Calculated properties

At the DFT-PBEsol level, a 4-atom Au cluster on bare TiN(100) (lowest form found, unreacted with the surface) (remark: the same calculation in r2SCAN+rVV10 missed its lab check; a larger cell may hold a lower, longer shape) shows a binding energy per atom against isolated adatoms (positive if bound) of 0.32 eV, an energy to detach one atom as an isolated adatom of 0.71 eV, an energy per atom relative to the bulk metal of 0.83 eV, a binding energy per atom against free atoms (positive if bound) of 2.90 eV and an energy to split into adsorbed clusters of 2 and 2 atoms of 1.00 eV.